Computed values

a collision-limit estimate on r²SCAN-D4//PBE0-D3(BJ) run on the gas-phase reaction Ca(NEt2)2 → Ca(NEt2) + NEt2 (remark: not checked against measurements) finished: log10 of an upper bound on the high-pressure rate constant in s⁻¹ at 200 °C = -9.9, log10 of an upper bound on the high-pressure rate constant in s⁻¹ at 300 °C = -4.8, log10 of an upper bound on the high-pressure rate constant in s⁻¹ at 400 °C = -1.2